r²SCAN+rVV10 gives the reaction Mo(C6H6)2 → C12H11Mo* + H* (by C-H scission) at a full inhibitor layer of acetic acid (bound by AcOH → C2H3O* + O* + ½ H2; 3.9 per nm²), less one molecule per cell, on clean (110) surface of molybdenum (1.54 nm² of surface per supercell) (remark: a spectator ligand has slipped on or left its metal; an unconfirmed saddle; the inhibitors move aside, over an unknown barrier) a q_B(reacting Mo, TS) from Bader charge analysis of 0.55 e, a q_B(reacting C, TS) from Bader charge analysis of -0.46 e and a q_B(reacting H, TS) from Bader charge analysis of -0.15 e.

r²SCAN+rVV10 gives the reaction O-Mo(NtBu)2(NMe2)* + H2O + H2O → O-Mo(NtBu)2(OH)* + HNMe2 + H2O (co-reactant's ligand exchange; following O-H* + Mo(NtBu)2(NMe2)2 → O-Mo(NtBu)2(NMe2)* + HNMe2; the grafted Mo is bonded to one O of the surface) on α-cristobalite SiO2(101) with 4.9 single silanols per nm² (1.63 nm² cell) a net charge of the reacting Mo atom from Bader analysis of the transition state of 2.38 e and a net charge of the reacting N atom from Bader analysis of the transition state of -1.16 e.

r²SCAN+rVV10 predicts that the reaction Mo(NtBu)2(NMe2)2 → Mo(NtBu)2(NMe2)* + NMe2* (Mo(NtBu)2(NMe2)2 = bis(tert-butylimido)bis(dimethylamido)molybdenum) at a full inhibitor layer of bis(dimethylamino)dimethylsilane (bound by SiMe2(NMe2)2 → SiC4H12N* + C2H6N*; 1.3 per nm²), less one molecule per cell, on bare W(110) (1.48 nm² cell) (remark: an unconfirmed saddle; the inhibitors move aside, over an unknown barrier) has a q_B(reacting Mo, TS) from Bader charge analysis of 1.35 e and a q_B(reacting N, TS) from Bader charge analysis of -1.19 e.